Calculated properties

Compound; Case; Theory; Remark; Shortest W–W bond [Å]; Length of the longest tungsten–tungsten bond [Å]; d(W–F_ads) [Å]
clean W(110) surface; "surface W atom (bonded to 10 W, and to F of the adsorbate; 0.1 Å above the adsorbate-free surface's top heavy atom) beside intact adsorbed HF, at a coverage of 0.88/nm²"; r2SCAN+rVV10; at best metastable, as a reacted form is lower; 2.72; 3.18; 2.38